Computed values

r2SCAN+rVV10 gives monoclinic Bi4As3Se(10-2) surface [Pm, No. 6] a surface energy σ of 0.4 J/m².

DFT-r2SCAN predicts that the (010) surface of NaSrCaSi4O10F [P-1] (remark: perhaps lowered by a distortion) has a surface energy σ of 1.3 J/m².

DFT-r2SCAN predicts that monoclinic Cs3YTe3(11-1) surface [C2/m, No. 12] has a surface energy σ of 0.1 J/m².

DFT-r2SCAN gives trigonal Rh2AlSi2(10-10) surface [P-3m1, No. 164] a surface energy σ of 1.4 J/m².

DFT-r2SCAN predicts that monoclinic Ti3Pt7(11-2) surface [C2/m, No. 12] has a surface energy σ of 1.9 J/m².

DFT-r2SCAN predicts that cubic Ta3Pd(110) surface [Pm-3n, No. 223] has a surface energy σ of 2.9 J/m².

DFT-r2SCAN gives the (011) surface of Zr3IrN [Cmcm] a surface energy σ of 2.0 J/m².

DFT-PBEsol predicts that hexagonal Ta4Ni3(10-13) surface [P6/mmm, No. 191] (no spin) has a surface energy σ of 2.7 J/m².

DFT-r2SCAN predicts that orthorhombic Sr2GeO4(011) surface [Pna21, No. 33] has a surface energy σ of 0.9 J/m².

DFT-r2SCAN gives tetragonal Ti6ON2(103) surface [P42/mnm, No. 136] a surface energy σ of 2.5 J/m².

r2SCAN+rVV10 predicts that trigonal Ge2Te3(10-13) surface [P-31m, No. 162] has a surface energy σ of 0.3 J/m².

r2SCAN+rVV10 predicts that triclinic Na4PbO4(10-1) surface [P-1, No. 2] has a surface energy σ of 0.7 J/m².